Computed values

Calculations on ordered PtSe1.6Te0.4 (P3m1, #156) with r²SCAN yield a density of states within about 0.4 eV of the Fermi level of 0.280 states/eV per atom.
With GGA-PBEsol, we obtain for Fe14CoNi (I4/mmm, #139) (-1% biaxial strain in the (001) plane) a density of states within about 0.4 eV of the Fermi level of 0.953 states/eV per atom, a spin polarisation near the Fermi level of 6.04 %, a largest spin moment on one atom of 2.388 μB, an energy relative to the unstrained cell of 2.070 meV/atom and a mean in-plane stress, positive in tension of -2.643 GPa.